{"formula": "ordered CaTe0.5S0.5", "sg": "P4/mmm, no. 123", "xc": "revPBE", "harmonic average of the effective mass of holes over crystal directions [m_e]": 0.352}